Computed values

transition-state theory on r²SCAN+rVV10 gives the reaction nPrCOOH → C4H7O* + O* + H* (in which further bonds part too; nPrCOOH = butanoic acid) on clean (110) facet of Mo (surface cell area 1.12 nm², p = 10 Pa) (remark: this method missed its lab check on sticking probabilities; other bonds change too) a log10 of the net rate per site in s⁻¹, ignoring competing reactions (150 °C) of 4.4, a log10 of the net rate per site in s⁻¹, ignoring competing reactions (250 °C) of 4.4, a log10 of the net rate per site in s⁻¹, ignoring competing reactions (350 °C) of 4.4 and a log10 of the net rate per site in s⁻¹, ignoring competing reactions (450 °C) of 4.3. HSE06 gives Ge_Zn with added H near the a-HfO₂/a-InGaZn₄O₇ interface (a-InGaZn₄O₇ side of interface 1, d = 2.3 Å) (remark: one site in one model) a net spin moment (charge state +3) of 0.00 μB. harmonic transition-state theory on optB88-vdW//rev-vdW-DF2 gives the CH₃NC(CH₃)NCH₂* fragmentation step giving CH₃CNCH₃* + CH₂N* on an Al₃Sc(111) slab with an Al/Sc mixed termination (remark: the same calculation in rev-vdW-DF2 missed its lab check on barriers) a log10 of the forward rate constant in s⁻¹ (200 °C) of 4.9, a log10 of the forward rate constant in s⁻¹ (300 °C) of 6.2, a log10 of the forward rate constant in s⁻¹ (400 °C) of 7.0, a log10 of the backward rate constant in s⁻¹ (300 °C, per site at unit coverages) of 3.3 and a log10 of the reaction probability per collision from the gas (300 °C) of 0.0. ωB97M-V/SMD//B3LYP-D4 predicts that the first transition state in the aqueous cleavage of the Si-O bond of Si(NH2)2(OH)-OSiH3 (a cluster model of silicon oxynitride) by HF (3 further explicit waters, etchant at 1 mol/L, associative path; at this point: Si-O forms) has a Si-O Wiberg bond order (bond to the leaving group) of 0.73, an intrinsic atomic orbital charge on the central Si of 1.84 e, an intrinsic atomic orbital charge on the leaving O of -1.01 e and a Si-O Wiberg bond order (forming bond) of 0.17. LDA gives Ca-substituted perovskite BaTiO₃ (7 Ca on Ba sites per 8 formula units) (one special quasirandom structure relaxed to zero stress, space group Pm, pseudocubic a ≤ b ≤ c) (remark: not checked against measurements; the cell is polar, so this may be a frozen ferroelectric's response; includes local shifts around the defects) an ionic polarization from formal charges of 31.1 μC/cm². r²SCAN+rVV10 gives tetramethylethylenediamine adsorbed on α-cristobalite SiO2(101) with 4.9 single silanols per nm² (molecularly adsorbed at 0.61 per nm²) a net Bader charge on the adsorbate of 0.20 e and a vacuum level shift on adsorption of -1.09 eV. HSE06 ΔSCF on r²SCAN geometries gives a Zn atom (neighbours O at 1.84, 1.90 and 1.95 Å; nearest metal In at 2.89 Å; 2.28 Å from the defect) at an O vacancy (charge +2; the missing O was bonded to 1 In, 1 Ga and 1 Zn; nearest metals Zn at 2.3 Å, In at 3.3 Å, Ga at 3.3 Å and In at 3.6 Å) in low-density a-InGaZnO₄ (ρ = 4.75 g/cm³) (remark: not checked against measurements; a learned potential made the glass; without the cell's charged background, about 0.2 eV higher per unit of positive charge) a core-level Zn 2p binding-energy shift (relative to its element's mean in the defect-free film) of 0.70 eV. optB88-vdW//r²SCAN+rVV10 predicts that the reaction [C2H6N]* + RuCp2 → C5H5* + [C2H6N]Ru(C5H5) (RuCp2 = bis(cyclopentadienyl)ruthenium) at a full inhibitor layer of bis(dimethylamino)dimethylsilane (bound by SiMe2(NMe2)2 → SiC4H12N* + C2H6N*; 1.1 per nm²), less one molecule per cell, on bare TiN(100) (1.78 nm² cell) (remark: not checked against measurements; from a constrained structure, not a true saddle) has a transition-state energy (relative to the separated reactants) of 3.34 eV and an activation barrier (from the adsorbed state) of 4.23 eV. B2GP-PLYP-D3(BJ)//ωB97X-D3(BJ) gives the gas-phase dissociation InCl(NEtMe) → In(NEtMe) + Cl (remark: not checked against measurements) a bond dissociation energy at 0 K of 2.35 eV. r2SCAN predicts that substitutional Na on the Si site (NaSi) in 3C-carborundum [F4̄3m] (charge-neutral, N↑ − N↓ = 3) has a distance from Na to C (the 4 nearest C) of 2.20 Å and a stretching force constant between Na and C (the 4 nearest C) of 5.4 eV/Å². harmonic transition-state theory on optB88-vdW//rev-vdW-DF2 predicts that the surface reaction CH₂C_ads → CH₂_ads + C_ads over Co(0001) (remark: the same calculation in rev-vdW-DF2 missed its lab check on barriers) has a log10 of the forward rate constant in s⁻¹ (200 °C) of -2.6, a log10 of the forward rate constant in s⁻¹ (300 °C) of 0.2, a log10 of the forward rate constant in s⁻¹ (400 °C) of 2.1 and a log10 of the backward rate constant in s⁻¹ (300 °C, per site at unit coverages) of 5.8. HSE06 predicts that the Mg-N pair (MgHf–NO) in hafnium zirconate [Pc] (chemically ordered alloy, most stable configuration at every charge state) (remark: the supercell may bias an open shell's anisotropy; not checked against measurements) has a change in formation energy at a hydrostatic volume change of -1.5% (charge +2, Fermi level at the valence band top) of 69 meV, a change in formation energy at a hydrostatic volume change of +1.5% (charge +2, Fermi level at the valence band top) of -86 meV, a change in formation energy at -2% biaxial strain in the (001) plane (charge +2, Fermi level at the valence band top) of 72 meV, a change in formation energy at +2% biaxial strain in the (001) plane (charge +2, Fermi level at the valence band top) of -170 meV, a change in formation energy at -1% strain under uniaxial stress along [100] (charge +2, Fermi level at the valence band top) of 16 meV and a change in formation energy at +1% strain under uniaxial stress along [100] (charge +2, Fermi level at the valence band top) of -19 meV. r²SCAN ΔSCF on HSE06 geometries gives a Hf atom (bonded to 5 O at 2.01 to 2.11 Å; 3.6 Å into the amorphous HfO2 from the interface) in a stack of HfO2 on Si(001) (remark: atoms' shifts narrowly missed their lab check; one small model of the interface; a final state kept from drawing electrons into an empty level; the frozen core made Hf's shifts 21% too large in test molecules) a core-level Hf 4f binding-energy shift (relative to the mean line inside the amorphous HfO2) of 0.36 eV. r2SCAN gives Sb on Si's site next to interstitial N in diamond cubic Si [Fd-3m] (charge 0, Cs symmetry, local vibrational mode: the highest of 3) a share of the mode's kinetic energy (on the defect's N) of 0.80, a share of the mode's kinetic energy (on a Si 1.71 Å from the defect's N) of 0.09, a share of the mode's kinetic energy (on a Si 1.74 Å from the defect's N) of 0.09, a share of the mode's kinetic energy (on a Si 1.79 Å from the defect's N) of 0.03 and an angle of the motion from a ⟨111⟩ direction (for the defect's N) of 5 degrees. r²SCAN+rVV10 predicts that In/Ta co-substituted Pca2₁ ZrO₂ (In on 6.25% of cation sites, Ta on 6.25% of cation sites) (fully relaxed, one Zr₂₈In₂Ta₂O₆₄ special quasirandom structure (SQS), single-domain, x_1 along the long axis and x_3 along P, with P referenced to fluorite) (remark: not checked against measurements) has a piezoelectric constant d33 of -2.6 pm/V, a piezoelectric constant d31 of -3.8 pm/V, a piezoelectric constant d32 of -2.6 pm/V, a piezoelectric constant d15 of -3.2 pm/V, a piezoelectric constant d24 of 8.3 pm/V and a piezoelectric constant d33,f of a clamped film (along c) of -4.58 pm/V. binary-encounter-Bethe (BEB) theory on Hartree-Fock orbitals with an ωB97M-V threshold gives gaseous S(OH)(OEt) (name: ethoxo(hydroxo)sulfur) (remark: not checked against measurements) an electron-impact ionization rate coefficient (Maxwellian electrons, kT = 2 eV) of 3e-16 m³/s, an electron-impact ionization rate coefficient (Maxwellian electrons, kT = 3 eV) of 2.2e-15 m³/s, an electron-impact ionization rate coefficient (Maxwellian electrons, kT = 5 eV) of 1.3e-14 m³/s and an electron-impact ionization rate coefficient (Maxwellian electrons, kT = 10 eV) of 7.2e-14 m³/s.